First-principles data

When polar o-Hf0.5Zr0.5O2 with 6.25% of the cations replaced by Sn (unstressed, one Hf15Zr15Sn2O64 special quasi-random structure, single-domain, long axis labelled 1, positive 3 along the polarization relative to the fluorite parent phase) is calculated with r2SCAN+rVV10 (remark: not checked against measurements), the piezoelectric constant d33 is -2.9 pm/V, the piezoelectric constant d31 is -4.5 pm/V, the piezoelectric constant d32 is -2.1 pm/V, the piezoelectric constant d15 is -3.9 pm/V, the piezoelectric constant d24 is 6.3 pm/V and the piezoelectric constant d33,f of a clamped film (along c) is -4.70 pm/V.